rutile TiO2 (P42/mnm), Pt on Ti's site, charge +1, spin 1/2, about C1 symmetry, nucleus: Pt with 6 O at 1.90 to 1.99 Å, part of the defect, 1.9 Å from the atom with the most spin by DD-PBE0 on HSE06 geometries (remark: transition-metal guests' couplings missed their lab check; the orbital term is left out, and may be large) -> axial ¹⁹⁵Pt hyperfine coupling b (A∥ = a + 2b) -152 MHz